Calculated properties

Off-center substitutional H at the Al site in zirconium trialuminide (No. 139) (Al on 4d in the ideal crystal, tetragonal D0_23 polymorph) was studied in r²SCAN (remark: not checked against measurements), where its ΔE_f relative to the most stable H site (Al-rich limit set by E_f = 0 for a native defect) equals 2.26 eV, its ΔE_f relative to the most stable H site (Zr-rich limit set by E_f = 0 for a native defect) equals 1.23 eV and its defect formation energy relative to the lowest-energy H site, with chemical potentials halfway between their extremes equals 1.69 eV.